beta-Si3N4 [P63/m], B on Si's site next to Ti on Si's site, charge 0, spin 1/2, about Cs symmetry, nucleus: Si with 4 N at 1.70 to 1.78 Å, 1.78 Å from the atom with the most spin by HSE06 → net spin on the atom (in its Voronoi cell) 0.005 electrons, net s spin on the atom (in its PAW sphere) -0.003 electrons, net p spin on the atom (in its PAW sphere) -0.006 electrons, net d spin on the atom (in its PAW sphere) 0.006 electrons
ordered Hf0.5Zr0.5O2 [Pc], Al–vacancy complex (Al(Zr)–V(O)), polar orthorhombic phase, Hf and Zr in alternate (001) planes, charge 0, spin 1/2, on the O site with 2 Hf and 2 Zr at a mean 2.19 Å, about C1 symmetry, nucleus: Hf with 6 O at 2.03 to 2.25 Å, 3.44 Å from the atom with the most spin by HSE06 → net spin on the atom (in its Voronoi cell) 0.126 electrons, net s spin on the atom (in its PAW sphere) 0.001 electrons, net p spin on the atom (in its PAW sphere) 0.004 electrons, net d spin on the atom (in its PAW sphere) 0.061 electrons